{"compound": "V2Si", "space_group": "No. 139", "method": "PET-OMat-S (machine-learned potential)", "remark": "without LO-TO splitting", "ω_max(Γ) [1/cm]": 373}